2H-molybdenum disulfide (P63/mmc), K interstitial (K(i)), in the growth that favours it most, with chemical potentials relative to the elements of -1.59 eV for K / r2SCAN+rVV10 with HSE06 band edges + a hydrogenic model with r2SCAN's band mass (remark: a lower state may be missing; not converged with the cell's size; not checked against measurements) / formation energy at the VBM for charge state 0 3.09 eV
HfZrO4 (HZO) (Pc), H interstitial (H(i)), polar orthorhombic phase, Hf and Zr in alternate (001) planes, charge 0, spin 1/2, about C1 symmetry, nucleus: Zr with 7 O at 2.05 to 2.25 Å, 3.53 Å from the atom with the most spin / r2SCAN on HSE06 geometries (remark: hardly checked against measurements for such a metal; this charge is never the stable one; the orbital term is left out, and may be large; the isotropic part lacks core polarization; in a test radical the isotropic part was over 25% off the all-electron value) / anisotropic component (A∥ − A_iso)/2 of the ⁹¹Zr hyperfine tensor 1.07 MHz
amorphous In-Ga-O with In:Ga = 1:2, H on metal at an O vacancy holding two H (charge 0) / LAK on r2SCAN geometries (remark: such values missed their lab check, which had only other elements; a learned potential made the glass; some sites include a lasting rearrangement of the glass) / magnitude of the ²H NQCC C_Q, 4-site average 0.072 MHz / smallest absolute ²H quadrupole coupling constant C_Q among 4 sites 0.029 MHz / max. absolute ²H QCC (C_Q, 4 sites) 0.101 MHz / 1σ spread in the magnitude of C_Q(²H) across 4 sites 0.031 MHz
CH2CH(C)O + O → CHCH(C)O + OH reaction with all species adsorbed on Mo(111) / harmonic transition-state theory on rev-vdW-DF2 (remark: this method missed its lab check on barriers) / log10 of the forward rate constant in s⁻¹ at 200 °C, per site at unit coverages -2.4 / log10 of the forward rate constant in s⁻¹ at 300 °C, per site at unit coverages 0.3 / log10 of the forward rate constant in s⁻¹ at 400 °C, per site at unit coverages 2.2 / log10 of the reverse rate constant in s⁻¹ at 300 °C, per site at unit coverages 2.1
a-SiO2 slab with 4.1 surface OH per nm², reaction [CHO2]* + MoCl5 → Cl* + [CHO2]MoCl4 at a full inhibitor layer of HCOOH (bound by HCOOH + OH* → CHO2* + H2O; 4.1 per nm²), less one molecule per cell,, 1.45 nm² cell / rev-vdW-DF2//r2SCAN+rVV10 (remark: not checked against measurements; one patch of a glass that a learned potential made; the slab has a lower form) / E(adsorbed products) − E(separated reactants) -0.29 eV
β-ZrF4 (-111) surface, reaction Zr* + F* + Hhfac(g) → Zr(hfac)* + HF(g) at a top Zr atom (originally bonded to 6 F), 1.80 nm² cell / rev-vdW-DF2//r2SCAN+rVV10 (remark: not checked against measurements) / reaction energy of the ligand's uptake 0.02 eV
CoSi2 (cobalt disilicide) (Fm-3m), suspended (110)-oriented film, 0.75 nm in thickness,, 4 atomic layers, with 5 H atoms/nm² adsorbed in an ordered layer on the top face / PBEsol on rescaled r2SCAN geometries / DOS at EF per conductor atom 0.564 states/(eV atom)
N_O defect in a-In-Ga-Zn-O with a cation ratio of In:Ga:Zn = 2:2:1, at an O site originally bonded to Ga at 1.86 Å, In at 2.09 Å, In at 2.23 Å / DD-PBE0 (remark: a learned potential made the glass; not checked against measurements, and a related check on crystals missed; a single hole may be bound too weakly; one site in one model; includes a lasting rearrangement of the glass) / effective U of the defect 0.44 eV
beta-gallium oxide, C–N complex (C(O)–N(O)), charge +3, on the O site with 3 Ga at 1.84 to 1.94 Å, atom: C with 1 N at 1.29 Å, 1 O at 1.38 Å and 1 Ga at 2.05 Å, part of the defect / r2SCAN ΔSCF (remark: such values missed their lab check) / initial-state component of the C 1s XPS chemical shift, referenced to the carbon interstitial in the +4 charge state -3.42 eV
the transition state of the gas-phase ligand exchange Ir(MeCp)(chd) + Al(CH3)3 → Ir(CH3)(chd) + Al(MeCp)(CH3)2, singlet path, step 1 of 2; chd: 1,3-cyclohexadiene / ωB97X-D3(BJ) / imaginary frequency magnitude 139 cm-1 / Ir–Al bond length (additional bond between the reactants) 2.87 Å / Ir–Al Mayer BO (additional inter-reactant bond) 0.15 / net Hirshfeld charge on the first reactant moiety 0.25 e
Si(110) with H termination away from the reaction site, reaction Ge2H6(g) → GeH3* + GeH3* (dissociative adsorption) at two bonded surface atoms (bare Si and bare Si), 1.25 nm² cell / r2SCAN+rVV10 (remark: not checked against measurements) / pre-reaction adsorption energy, negative when bound -0.54 eV / reaction energy relative to the separated reactants, product at the best site found -2.57 eV
gaseous LaCl2⁻, anion of: lanthanum dichloride / ωB97M-V//ωB97X-D3(BJ) / ground-state spin multiplicity (2S + 1) 1
Cu2O(100) with 5.6 bridging OH/nm² (model of native copper oxide), reaction OH* + BuSH → SBu* + H2O (BuSH = butanethiol), 1.43 nm² cell, gas at 10 Pa / transition-state theory on r2SCAN+rVV10 (remark: this method missed its lab check on sticking probabilities) / log10 of net reaction events per site per second at 150 °C, disregarding competing reactions 1.9 / log10 of net reaction events per site per second at 250 °C, disregarding competing reactions 1.4 / log10 of net reaction events per site per second at 350 °C, disregarding competing reactions 1.1 / log10 of net reaction events per site per second at 450 °C, disregarding competing reactions 0.9
the gas-phase dissociative electron attachment e⁻ + TeH(OSiMe3) → TeH + OSiMe3⁻ / ωB97M-V//ωB97X-D3(BJ) (remark: not checked against measurements) / thermochemical reaction threshold ΔE(0 K) -0.31 eV
appearance of W⁺ from gas-phase WH under electron impact (co-products: H + 2 e⁻) / PBE0-D3(BJ)//ωB97X-D3(BJ) (remark: not checked against measurements; includes a large, rough spin-orbit shift) / thermochemical reaction threshold ΔE(0 K) 10.57 eV
gaseous IrCl4⁺, cation of: iridium tetrachloride / ωB97M-V//ωB97X-D3(BJ) / ground-state spin multiplicity (2S + 1) 1
the gas-phase dissociation CF3COMe⁺ → CH3C(O)CF2⁺ + F, parent molecule: 1,1,1-trifluoroacetone / ωB97M-V//ωB97X-D3(BJ) (remark: not checked against measurements) / ΔE_diss(0 K) 3.16 eV
dicobalt hexacarbonyl tert-butylacetylene adsorbed on bare anatase TiO2(101), coverage 0.52 per nm², intact / r2SCAN+rVV10 / shortest O-Ti bond length between adsorbate and surface 2.60 Å / largest Co-C bond length change upon adsorption -0.047 Å / maximum adsorption-induced Co–Co bond length change 0.022 Å / largest C-O bond length change upon adsorption 0.010 Å
thermal ALD of PtSi on Si-terminated PtSi(011) (axes b < a < c) from Pt(MeCp)(CH3)3, then SiH3CH3, doses: 10 Pa for 2 s then 100 Pa for 10 s, with 5 s purges / a mean-field microkinetic model on rev-vdW-DF2 (worse than guessing on published processes) (remark: this model missed its lab check; growth from the precursor alone may be false; the model has no sink for the precursor's carbon, so any that stays limits growth; saturation is unsure, as dense layers rebuild the surface; no growth of PtSi, with solid C favoured; that may be false, as this functional puts deposition too far uphill) / net Pt deposition per ALD cycle at 100 °C 0.00 atoms/nm² / net Si deposition per ALD cycle at 100 °C 0.00 atoms/nm² / net Pt deposition per ALD cycle at 200 °C 0.00 atoms/nm² / net Si deposition per ALD cycle at 200 °C 0.00 atoms/nm² / net Pt deposition per ALD cycle at 300 °C 0.00 atoms/nm² / net Si deposition per ALD cycle at 300 °C 0.00 atoms/nm²
a 4-layer stack of BN in Ab Bc Ca Ac stacking, sites lettered from the bottom, anions in capitals / r2SCAN+rVV10 (remark: not checked against measurements) / average electrostatic potential at the atoms of layer 2 relative to those of layer 1 (layers numbered from the bottom) 142.7 mV / interlayer electron transfer from layer 1 up to layer 2 -3.26 ×10¹² cm⁻² / average electrostatic potential at the atoms of layer 3 relative to those of layer 2 (layers numbered from the bottom) 122.6 mV / interlayer electron transfer from layer 2 up to layer 3 -3.20 ×10¹² cm⁻² / average electrostatic potential at the atoms of layer 4 relative to those of layer 3 (layers numbered from the bottom) -22.1 mV / interlayer electron transfer from layer 3 up to layer 4 0.17 ×10¹² cm⁻²
TiOsSi (Ima2), r2SCAN structure, axes c < a < b / r2SCAN meta-GGA / (ρ₀λ)_a, constant mean free path 21.7 ×10⁻¹⁶ Ω m² / resistivity–mean free path product for transport along b, constant-λ approximation 61.6 ×10⁻¹⁶ Ω m² / c-axis ρ₀λ figure of merit in the constant-mean-free-path approximation 57.5 ×10⁻¹⁶ Ω m² / resistivity-mean free path product ρλ in the constant-λ approximation (from the orientationally averaged conductivity) 37.7 ×10⁻¹⁶ Ω m²
isolated Ba⁰–La⁰ atom pair, lowest electronic state found, relative to the separate atoms / scalar-relativistic LDA (remark: not checked against measurements) / interaction energy ΔE_int at 2.4 Å -0.084 eV / interaction energy ΔE_int at 2.6 Å -1.028 eV / interaction energy ΔE_int at 2.8 Å -1.379 eV
the reaction IrH(PF3)* → IrH* + PF3* on Si-terminated IrSi(011) (axes b < a < c) / RPBE//rev-vdW-DF2 (remark: this method puts whole depositions too far uphill) / energy of reaction with all species adsorbed separately 1.14 eV
interstitial H near the interface of SiO2 on Si(001) under 1.5% biaxial tension, 5.5 Å into the amorphous SiO2 from interface 1, bonded to 1 O at charge +1, bonded to 1 Si at charge -1, Fermi level at the VBM of Si, against H2 molecules / HSE06 hybrid DFT (remark: one site in one model; not checked against measurements) / formation energy of the defect with charge q = +1 0.91 eV / formation energy of the defect with charge q = 0 2.47 eV / formation energy of the defect with charge q = -1 2.51 eV
gas-phase reaction NbCl5(CO) → NbCl5 + CO / PBE0-D3(BJ) / Nb-C internuclear distance to the outgoing ligand in the undissociated reactant 2.376 Å / cumulative Wiberg-Mayer bond order of the leaving ligand to the remaining fragment 0.36 / relaxed force constant of the bond that breaks 67 N/m / q_Bader(LG), reactant (LG = leaving group) 0.02 e / electronic dissociation energy to frozen fragments 61 kJ mol⁻¹
SiMe3(NHSiMe3) adsorbed on bare NiSi(010), in the setting Pnma, whose b is the shortest axis, coverage 0.44 per nm², reacted: split into SiC3H9 (on Si) and SiC3H10N (on Si), 1 Si-N bond opened / r2SCAN+rVV10 (remark: not checked against measurements; the thin slab distorts; the surface is metastable, as it has a lower form; other products may be lower) / ΔE_ads, reactive, from the gas phase (exothermic < 0) -2.10 eV
(001)-oriented TiO2/HfO2 superlattice in the rutile structure, 3 and 3 cation planes in turn, stress-free, space group Amm2, the ideal rutile cell's axes a ≤ b, single domain at 0 K and fixed strain / DFT-LDA (remark: the same calculation in r2SCAN+rVV10 missed its lab check; functionals give different space groups; the cell is polar, so this may be a frozen ferroelectric's response; undoped rutile TiO2 comes out much too soft) / out-of-plane εr between E = ±1 MV/cm 62.6 / induced dipole moment per unit volume perpendicular to the layers at 1 MV/cm 5.46 μC cm⁻² / energy storage density at 1 MV/cm perpendicular to the layers 2.71 J/cm³
2D NbOCl2 (monolayer, NbOI2 prototype), at +4% biaxial strain, relaxed from a polar start / r2SCAN+rVV10 (remark: not checked against measurements) / computed band-gap energy 1.29 eV
polar orthorhombic (Pca21) HfO2 with Gd on 6.25% of the cation sites, Sc on 6.25% of the cation sites and compensating vacancies on 3.12% of the O sites, stress-free, one quasi-random Hf28Gd2Sc2O62 cell, uniform polarization reversal through the tetragonal structure / DFT (PBEsol) (remark: not checked against measurements) / polarization switching barrier 44.5 meV per formula unit / ΔE(reversed − initial), same dopant site occupancy 20.0 meV per formula unit / ferroelectric polarization Ps along c, half of the total reversal 2P_s 45.3 μC cm⁻²
TiO2 in the rutile structure with Al on 1 of the Ti sites and H on 1 of the interstitial sites in 8 formula units, lowest arrangement found, (110) film clamped to the lattice of IrO2, space group P1, the ideal rutile cell's axes a ≤ b, single domain at 0 K and fixed strain / DFT (PBEsol) (remark: the same calculation in r2SCAN+rVV10 missed its lab check; the cell is polar, so this may be a frozen ferroelectric's response; r2SCAN+rVV10 missed a lab check of how strain shifts anatase's soft mode; undoped rutile TiO2 comes out much too soft) / induced out-of-plane polarisation at a field of 1 MV/cm, in the softer sense 7.58 μC cm⁻² / ESD (1 MV/cm, field normal to film, softer sense) 3.91 J/cm³
product complex of the gas-phase ligand exchange TiCpCl3 + AlH3 → TiHCpCl2 + AlH2Cl, singlet / ωB97X-D3(BJ) / length of the Ti–Cl bond that is cleaved in the reaction 4.18 Å / Mayer bond order for the titanium–chlorine bond that undergoes cleavage in the reaction 0.00 / length of the Al–H bond that is cleaved in the reaction 3.37 Å / Mayer bond order for the aluminum–hydrogen bond that undergoes cleavage in the reaction 0.00 / r_Ti–H (bond formed during the reaction) 1.64 Å / bond order (Mayer) of the Ti–H bond formed on going from reactants to products 0.89
Ir(CO)2 + H channel of gas-phase IrH(CO)2 dissociation / CCSD(T)//ωB97X-D3(BJ) (remark: not checked against measurements; includes a large, rough spin-orbit shift) / bond strength (BDE, 0 K) 2.84 eV